Simulation summary

1. LiPt, (11-20) film, about 8 Å thick, with Au for the outermost Li: DFT-PBEsol vacuum work function 5.17 eV
2. Cr2F3Cl3 (space group R3, #146): LDA+U (remark: doubtful) directionally averaged hole effective mass (harmonic mean) 2.370 mₑ
3. BiTaO4 (bismuth tantalate) (space group I41/amd, #141), (110) face, thickness t = 5.3 Å: revPBE calculated VBM–CBM gap 3.04 eV; vs lab value: bulk BiTaO4 (phase not stated): band gap 2.6 eV
4. (010) marcasite-type iron diselenide surface (space group Pnnm, #58), thickness t = 8.7 Å: DFT-PBEsol (remark: doubtful) calculated VBM–CBM gap 0.00 eV; vs lab value: bulk FeSe2 (orthorhombic, Pnnm): band gap 1.0 eV